formula, system, functional, remark, e33 [C/m2], e31 [C/m2], e15 [C/m2], "effective piezoelectric stress coefficient e31,f of a clamped film [C/m2]"
wurtzite AlN with Hf on 8.33% of the cation sites and C on 8.33% of the anion sites, "stress-free, one quasi-random Al44Hf4C4N44 cell, single domain", r2SCAN meta-GGA, not checked against measurements, 2.14, -0.69, -0.23, -1.37
"GaN (wurtzite), Zn content 8.33% and Sn content 8.33% of cation sites", "no applied stress, one SQS realization with cell contents Ga40Zn4Sn4N48, uniformly poled (one domain)", HSE06 hybrid DFT, not checked against measurements, 0.88, -0.45, -0.31, -0.69